Computed values

DFT (PBEsol) run on Pb8S3Se5 (Pm), +1.6% biaxial strain in the (001) plane, other dimensions held finished: mean electron mass = 0.12 m_e
DFT (PBE) run on Pb2ZrSnO6 (Cm) (remark: doubtful) finished: mean electron mass = 0.47 m_e
DFT (r2SCAN) run on CdSSeZn (Pm), +2% uniaxial strain parallel to [010] finished: mean electron mass = 0.14 m_e
DFT (PBE) run on CdMgZn2Se4 (P-42m), +0.8% biaxial strain in the (110) plane finished: mean electron mass = 0.11 m_e
DFT (PBE) run on NbVO5 (Cm), -3.6% biaxial strain in the (001) plane finished: mean electron mass = 1.85 m_e
DFT (r2SCAN) run on Zn2As2O7 (C2/m), +2% uniaxial strain along [010], other dimensions held finished: mean electron mass = 0.30 m_e
SCAN run on orthorhombic tridymite (SiO2) (C2221) finished: mean electron mass = 0.54 m_e; vs experiment: SiO2 (amorphous): electron mass = 0.5 m_e (film, tunnelling effective mass, thermally grown thin oxide, Fowler-Nordheim tunnelling)
DFT (PBE) run on sodium hexachloroniobate, two-dimensional (2D) nanosheet finished: mean electron mass = 1.90 m_e
AM05 run on hafnium oxide (Pca2₁), +2% uniaxial strain parallel to [100] (remark: doubtful) finished: mean electron mass = 1.52 m_e
DFT (r2SCAN) run on Al5InAsSb5 (Cm) finished: mean electron mass = 0.12 m_e
DFT (PBEsol) run on scheelite strontium tungstate (I4₁/a), -3% (001) biaxial strain (remark: doubtful) finished: mean electron mass = 3.51 m_e
mBJ run on Pb3HfTi2O9 (Cmmm) (remark: doubtful) finished: mean electron mass = 1.20 m_e
DFT (PBE) run on CsF₄Y (R3̄m) finished: mean electron mass = 0.48 m_e
DFT (PBEsol) run on YLuO3 (P3m1), +1.5% biaxial strain in the (0001) plane finished: mean electron mass = 0.41 m_e
vdW-DF-C09 run on STe₄Zn₅ (R3m) finished: mean electron mass = 0.12 m_e
WC run on HfO₄Zr (P4̄m2), using the ZrTiO₄ cell parameters finished: mean electron mass = 0.89 m_e
revPBE+D3(BJ) run on Rb2PbSnBr6 (P4/mmm) finished: mean electron mass = 0.16 m_e
DFT (PBEsol) run on VFeBi (F-43m) finished: mean electron mass = 0.58 m_e
WC run on HfO₆Sr₂Zr (P4/mmm), at p = 20 GPa finished: mean electron mass = 0.43 m_e
DFT (PBE) run on Ta3VSe16I2 (F222) (remark: doubtful: the gap is so narrow that the bands may be inverted) finished: mean electron mass = 0.31 m_e
DFT (PBEsol) run on CaMoO₆Sr₂ (Fm3̄m), at p = 1.5 GPa finished: mean electron mass = 0.84 m_e
LAK run on BaBi₂Ca₂ (P3̄m1) (remark: doubtful) finished: mean electron mass = 0.13 m_e
PBE+SOC run on AgLi3Se2 (R-3m) finished: mean electron mass = 0.46 m_e
DFT (PBEsol) run on NbO₁₀Ta₃ (Pmm2) finished: mean electron mass = 0.55 m_e
DFT (LDA) run on TiSiO4 (Cmmm), +1.5% biaxial strain in the (010) plane, other dimensions held finished: mean electron mass = 0.76 m_e
DFT (PBEsol) run on N₂OTi₂ (Cmc2₁), -1% (100) biaxial strain finished: mean electron mass = 0.95 m_e
SCAN run on CaHf₂O₆Sr (Fm3̄m) finished: mean electron mass = 0.49 m_e
DFT (PBE) run on LiVO3 (R-3) (remark: doubtful) finished: mean electron mass = 2.29 m_e
DFT (PBEsol) run on C₈Si₇Sn (Pm) finished: mean electron mass = 0.35 m_e
DFT (LDA) run on HfSSe (P3m1), +1.5% (0001) biaxial strain finished: mean electron mass = 0.54 m_e
DFT (PBE) run on bismuth sulfide, two-dimensional (2D) nanosheet, +6% uniaxial strain along the shortest lattice vector finished: mean electron mass = 0.15 m_e
DFT (PBE) run on spinel nickel germanate finished: mean electron mass = 0.81 m_e